Simulation summary

4H-carborundum, B(Si)–Ga(Si) pair, lowest-energy configuration for each charge state | HSE (remark: not checked against measurements) | CTL (0/-1) referenced to the valence band edge, cell volume changed hydrostatically by -1.5%: 0.519 eV | CTL (0/-1) referenced to the valence band edge, cell volume changed hydrostatically by +1.5%: 0.549 eV | CTL (0/-1) referenced to the valence band edge, -2% in-plane biaxial strain on (001): 0.488 eV | CTL (0/-1) referenced to the valence band edge, +2% in-plane biaxial strain on (001): 0.483 eV | Fermi level above EV at which the stable charge state changes between 0 and -1, for the lowest-energy defect orientation at -1% strain under uniaxial stress along [100]: 0.513 eV | Fermi level above EV at which the stable charge state changes between 0 and -1, for the lowest-energy defect orientation at +1% strain under uniaxial stress along [100]: 0.507 eV
baddeleyite (zirconium(IV) oxide), Sr(Zr)–Ta(Zr) pair, lowest-energy configuration for each charge state | HSE (remark: the supercell may bias an open shell's anisotropy; not checked against measurements) | CTL (-1/-2) referenced to the valence band edge, cell volume changed hydrostatically by -1.5%: 5.005 eV | CTL (-1/-2) referenced to the valence band edge, cell volume changed hydrostatically by +1.5%: 4.941 eV | CTL (-1/-2) referenced to the valence band edge, -2% in-plane biaxial strain on (001): 5.160 eV | CTL (-1/-2) referenced to the valence band edge, +2% in-plane biaxial strain on (001): 4.850 eV | ε(-1/-2) − E_VBM under [100] uniaxial stress at -1% strain: 5.007 eV | ε(-1/-2) − E_VBM under [100] uniaxial stress at +1% strain: 4.921 eV
zinc-blende GaAs (F-43m), Mg on Ga's site next to a vacancy of As, in its lowest form at each charge | HSE (remark: the spin is unsure) | CTL (-1/-2) referenced to the valence band edge, cell volume changed hydrostatically by -1.5%: 1.052 eV | Ev-referenced -1/-2 charge-state transition energy at -2% biaxial strain in the (001) plane, most favourable orientation: 0.837 eV | Fermi level above EV at which the stable charge state changes between -1 and -2, for the lowest-energy defect orientation at -1% strain under uniaxial stress along [110]: 0.968 eV
monoclinic hafnium(IV) oxide, Mg(Hf)–Nb(Hf) pair, lowest-energy configuration for each charge state | HSE (remark: the pair may not be bound; the supercell may bias an open shell's anisotropy; its two charges lie on unlike sites or axes; not checked against measurements) | CTL (-2/-3) referenced to the valence band edge, cell volume changed hydrostatically by -1.5%: 5.123 eV | CTL (-2/-3) referenced to the valence band edge, cell volume changed hydrostatically by +1.5%: 4.952 eV | CTL (-2/-3) referenced to the valence band edge, -2% in-plane biaxial strain on (001): 5.248 eV | CTL (-2/-3) referenced to the valence band edge, +2% in-plane biaxial strain on (001): 4.832 eV | ε(-2/-3) − E_VBM under [100] uniaxial stress at -1% strain: 5.095 eV | ε(-2/-3) − E_VBM under [100] uniaxial stress at +1% strain: 4.964 eV
aluminium nitride, Si(Al)–Zr(Al) pair, lowest-energy configuration for each charge state | HSE (remark: the pair may not be bound; not checked against measurements) | CTL (+2/+1) referenced to the valence band edge, cell volume changed hydrostatically by -1.5%: 3.916 eV | CTL (+2/+1) referenced to the valence band edge, cell volume changed hydrostatically by +1.5%: 3.891 eV | CTL (+2/+1) referenced to the valence band edge, -2% in-plane biaxial strain on (001): 4.154 eV | CTL (+2/+1) referenced to the valence band edge, +2% in-plane biaxial strain on (001): 3.677 eV | Fermi level above EV at which the stable charge state changes between +2 and +1, for the lowest-energy defect orientation at -1% strain under uniaxial stress along [100]: 3.932 eV | Fermi level above EV at which the stable charge state changes between +2 and +1, for the lowest-energy defect orientation at +1% strain under uniaxial stress along [100]: 3.845 eV
elemental silicon, S(Si)–V(Si) pair, lowest-energy configuration for each charge state | HSE (remark: the spin is unsure) | CTL (0/-1) referenced to the valence band edge, cell volume changed hydrostatically by -1.5%: 1.098 eV | CTL (0/-1) referenced to the valence band edge, cell volume changed hydrostatically by +1.5%: 1.024 eV | Fermi level above EV at which the stable charge state changes between 0 and -1, for the lowest-energy defect orientation at +1% strain under uniaxial stress along [110]: 1.038 eV
zinc-blende GaSb (F-43m), Ga on Sb's site, in its lowest form at each charge | HSE (remark: not checked against measurements) | CTL (-1/-2) referenced to the valence band edge, cell volume changed hydrostatically by -1.5%: 0.201 eV | CTL (-1/-2) referenced to the valence band edge, cell volume changed hydrostatically by +1.5%: 0.196 eV | Ev-referenced -1/-2 charge-state transition energy at -2% biaxial strain in the (001) plane, most favourable orientation: 0.185 eV | Ev-referenced -1/-2 charge-state transition energy at +2% biaxial strain in the (001) plane, most favourable orientation: 0.112 eV | Fermi level above EV at which the stable charge state changes between -1 and -2, for the lowest-energy defect orientation at -1% strain under uniaxial stress along [110]: 0.181 eV | Fermi level above EV at which the stable charge state changes between -1 and -2, for the lowest-energy defect orientation at +1% strain under uniaxial stress along [110]: 0.183 eV
zinc monoxide, N(O)–Zn(i) pair, lowest-energy configuration for each charge state | HSE (remark: not checked against measurements) | CTL (+2/+1) referenced to the valence band edge, cell volume changed hydrostatically by -1.5%: 0.121 eV | CTL (+2/+1) referenced to the valence band edge, cell volume changed hydrostatically by +1.5%: 0.216 eV | CTL (+2/+1) referenced to the valence band edge, -2% in-plane biaxial strain on (001): 0.024 eV | CTL (+2/+1) referenced to the valence band edge, +2% in-plane biaxial strain on (001): 0.352 eV | Fermi level above EV at which the stable charge state changes between +2 and +1, for the lowest-energy defect orientation at -1% strain under uniaxial stress along [100]: 0.118 eV | Fermi level above EV at which the stable charge state changes between +2 and +1, for the lowest-energy defect orientation at +1% strain under uniaxial stress along [100]: 0.165 eV